r2SCAN+rVV10 run on Sm2Te3 (samarium sesquitelluride) (space group Pnma, orthorhombic) (remark: 4f moments left out) finished: magnetic moment = 0.00 μB/atom
the study of adsorption in HSE06+D4 (starting from r2SCAN's structures) run on Pt8In (space group I4/mmm, tetragonal), (301) slab finished: HSE06+D4 adsorption energy of hydrogen = -0.76 eV, HSE06-D4 adsorption energy of CO = -2.11 eV, E_ads(H) − E_ads(CO) (HSE06+D4) = 1.35 eV
r²SCAN run on Co2Al2Si (space group P-3m1, trigonal), (10-10) slab, treated as non-magnetic finished: surface formation energy = 2.16 J/m^2
HSE06+D3 run on Mg2TeSe (space group I-42d) finished: computed minimum direct energy gap = 3.46 eV, computed band gap in the presence of spin-orbit coupling = 3.27 eV, density = 3.73 g cm⁻³, signed distance to the hull of all other phases (positive above) = 87 meV per atom
r2SCAN+rVV10 run on α-elemental tin (space group Fd-3m, cubic), (111) slab finished: E_vac − EF = 4.59 eV; vs experiment: Sn (A5, I41/amd): work function = 4.31 eV (photoelectric)
r²SCAN run on Zr2Ti3Si4 (space group P2_1/c, monoclinic), (101) slab finished: E_vac − EF = 3.78 eV
r²SCAN run on Sr8Mn2FeN8 (space group C2/m, monoclinic), (11-1) slab finished: surface formation energy = 0.74 J/m^2
HSE run on chalcopyrite CuGaS2 (space group I-42d) finished: computed minimum direct energy gap = 2.14 eV, computed band gap in the presence of spin-orbit coupling = 2.14 eV; vs experiment: band gap = 2.4 eV (chalcopyrite, 300 K), band gap = 2.5 eV (77 K, direct, A transition, E parallel c, wavelength derivative reflectivity)
r²SCAN run on ZrRu3C (space group Pm-3m, cubic), (111) slab finished: surface formation energy = 2.67 J/m^2
r²SCAN run on La7GaNb24O72 (space group Cm, monoclinic) finished: enthalpy of formation = -3.05 eV per atom
r²SCAN run on Mg3In2S6 (space group R3, rhombohedral) finished: enthalpy of formation = -1.22 eV per atom
HSEsol run on CaMg7Hg8Cd16Se32 (space group P-42m, tetragonal) finished: computed bandgap energy = 1.54 eV
GGA-PBEsol run on ZrTi3 (space group P63/mmc), (21-30) surface finished: surface formation energy = 2.05 J/m^2
r2SCAN+rVV10, averaged at 300 K run on Mg3Al14O24 (space group Cm) finished: ⟨mh*⟩ = 12.38 m_0
r²SCAN run on CaGa2As2 (space group R-3m, rhombohedral) finished: ΔE for the lowest-energy site swap of two unlike atoms = 2.53 eV
r²SCAN run on Sr2CaO3 (space group P-3m1), (11-22) surface finished: surface formation energy = 1.27 J/m^2